Simulation summary

r2SCAN ΔSCF on r2SCAN+rVV10 geometries predicts that a C atom (in C12H31GaN3; bonded to 3 H and C; C-C 1.51 Å) of reacted Ga(NEt2)3 (turned into C12H31GaN3 (with H from the slab, on O)) on SiO2(101) (α-cristobalite, single SiOH: 4.9 nm⁻²) (coverage 0.61 per nm²) (remark: not checked against measurements; other products may be lower) has a core-level C 1s binding-energy shift (relative to C bonded to 3 H and C in gaseous Ga(NEt2)3) of 1.05 eV, an initial-state part of the C 1s shift (relative to C bonded to 3 H and C in gaseous Ga(NEt2)3) of 1.47 eV and a final-state (screening) part of the C 1s shift (relative to C bonded to 3 H and C in gaseous Ga(NEt2)3) of -0.42 eV. HSE06 ΔSCF on r2SCAN+rVV10 geometries gives a C atom (in C6H14O3V; bonded to 3 H and C; one of 4 alike) of the adsorbed product of the step O-H* + VO(OiPr)3 → O-VO(OiPr)2* + iPrOH on hydroxylated α-Al2O3(0001), with 15.3 bridging OH per nm² (coverage 0.73 per nm²) (remark: not checked against measurements; the product may have lower forms) a core-level C 1s binding-energy shift (relative to C bonded to 3 H and C in gaseous VO(OiPr)3) of -0.60 eV. r2SCAN ΔSCF on r2SCAN+rVV10 geometries predicts that a C atom (in C13H17Hf; bonded to H, 2 C and Hf; one of 8 alike) of the adsorbed product of the step O-H* + Hf(MeCp)2Me(OMe) → O-Hf(MeCp)2Me* + MeOH on hydroxylated monoclinic HfO2(-111) surface (2.3 terminal OH/nm², 2.3 bridging OH/nm²) (coverage 0.76 per nm²) (remark: not checked against measurements; the product may have lower forms) has a core-level C 1s binding-energy shift (relative to C bonded to H, 2 C and Hf in gaseous Hf(MeCp)2Me(OMe), a mean over 4 such atoms) of -0.25 eV, an initial-state part of the C 1s shift (relative to C bonded to H, 2 C and Hf in gaseous Hf(MeCp)2Me(OMe), a mean over 4 such atoms) of 0.59 eV and a final-state (screening) part of the C 1s shift (relative to C bonded to H, 2 C and Hf in gaseous Hf(MeCp)2Me(OMe), a mean over 4 such atoms) of -0.84 eV. r2SCAN ΔSCF on r2SCAN+rVV10 geometries predicts that a C atom (bonded to 3 H and Si; one of 3 alike) of intact adsorbed SiHMe3 on bare (0001) β-Si3N4 (coverage 0.67 per nm²) (remark: not checked against measurements; the surface is metastable, as it has a lower form; at best metastable, as a reacted form is lower) has a core-level C 1s binding-energy shift (relative to C bonded to 3 H and Si in gaseous SiHMe3) of 0.18 eV, an initial-state part of the C 1s shift (relative to C bonded to 3 H and Si in gaseous SiHMe3) of 1.35 eV and a final-state (screening) part of the C 1s shift (relative to C bonded to 3 H and Si in gaseous SiHMe3) of -1.17 eV. RPBE ΔSCF on r2SCAN+rVV10 geometries predicts that a C atom (in C5H4; bonded to H and 2 C, and to Mo of the surface; one of 2 alike) of the adsorbed product of the step C5H5* → C5H4* + H* (earlier: Cp is adsorbed alone) on adsorbate-free Mo (110) facet (coverage 0.89 per nm²) (remark: not checked against measurements; the product may have lower forms) has a core-level C 1s binding-energy shift (relative to C bonded to H and 2 C in gaseous CpH, C-C 1.35 to 1.46 Å, after adding the adsorbate-free surface's work function) of -1.18 eV. r2SCAN ΔSCF on r2SCAN+rVV10 geometries gives a C atom (bonded to H and 2 C; one of 3 alike) of intact adsorbed benzaldehyde on adsorbate-free Cu (111) facet (coverage 1.14 per nm²) (remark: not checked against measurements) a core-level C 1s binding-energy shift (relative to C bonded to H and 2 C in gaseous benzaldehyde, a mean over 3 such atoms, after adding the adsorbate-free surface's work function) of -1.58 eV, an initial-state part of the C 1s shift (relative to C bonded to H and 2 C in gaseous benzaldehyde, a mean over 3 such atoms, after adding the adsorbate-free surface's work function) of 1.57 eV and a final-state (screening) part of the C 1s shift (relative to C bonded to H and 2 C in gaseous benzaldehyde, a mean over 3 such atoms, after adding the adsorbate-free surface's work function) of -3.15 eV. HSE06 ΔSCF on r2SCAN+rVV10 geometries predicts that a C atom (bonded to H and 2 C; one of 3 alike) of intact adsorbed phenol on bare Si(100) slab with p(2×2) dimer buckling (coverage 0.85 per nm²) (remark: not checked against measurements) has a core-level C 1s binding-energy shift (relative to C bonded to H and 2 C in gaseous phenol, a mean over 3 such atoms) of -1.11 eV.